Computed values

BiCrO₄ (P6₂22) was studied in r2SCAN+U (remark: the magnetic order is undecided), where its magnetization M equals 0.2 μB/atom. Within r2SCAN meta-GGA, Ca(O2)2 (P42/mnm) is found to have a magnetization M of 0.0 μB/atom.